DFT results

CuAl2-type CuIn2 (I4/mcm) by DFT-r2SCAN → density of states within about 0.2 eV of the Fermi level 0.371 states/eV per atom
TeCl3 (Cm), at 4 GPa by r2SCAN+D3(BJ) → volume 24.8 Å³/atom
TiMoCo2 (Cmmm) by DFT-PBEsol → bulk modulus 236 GPa
MgBr2 (P63mc), on the lattice of MgCl2 by HSE06+D3(BJ) → computed smallest direct gap 6.168 eV [expt.: unstrained MgBr2 (P-3m1): band gap 8.2 eV]
InAl3N2P2 (P3m1) by DFT-HSE06 → formation energy -0.44 eV/atom
ordered Ga0.75Al0.25P0.5As0.5 (Fmm2) by DFT-PBEsol → formation energy -0.39 eV/atom
Mg3Cd3Se5Te (P3m1), ε = -2.4% along [0001], all other strain components zero by DFT-HSE06 → computed smallest direct gap 1.485 eV, energy relative to the unstrained cell 3.873 meV/atom, uniaxial stress, positive in tension -1.805 GPa
LaCuO3 (R-3c), under biaxial strain of -1.5% in the (10-10) plane by DFT (LDA) → density of states within about 0.2 eV of the Fermi level 0.272 states/eV per atom, energy relative to the unstrained cell 4.073 meV/atom, mean in-plane stress, positive in tension -4.178 GPa